{"formula": "Cs1 H1 S1", "sg": "I4/m", "xc": "the Bethe-Salpeter equation (on r2SCAN's bands)", "total oscillator strength of the first bright exciton [per nm³]": 0.53, "best-polarised oscillator strength of the first bright exciton [per nm³]": 0.8, "binding energy of the lowest singlet exciton by the Bethe-Salpeter equation [eV]": 0.696, "height of the first bright exciton above the lowest singlet [meV]": 138}
{"formula": "Rb-Pd-Pb compound Rb₂PdPb₆", "sg": "P6̄2m", "xc": "r2SCAN+rVV10", "energy above competing phases [meV/atom]": 57, "states at Fermi level [per eV per atom]": 0.54}
{"formula": "Ge1 O6 Sr1 Te1", "sg": "P312", "xc": "Boltzmann equation in r2SCAN", "mean lattice thermal conductivity at 300 K by the Boltzmann equation in r2SCAN [W/(m K)]": 10.13}
{"formula": "LiAgTe (lithium silver telluride)", "sg": "P4/nmm", "xc": "PBEsol, Reuss's bound at 300 K", "Reuss bulk modulus at 300 K by PBEsol [GPa]": 33}